Calculated properties

## Ti₄N in Pm3̄m, cubic
DFT (PBEsol) results
volume per atom: 14.0 Å³/atom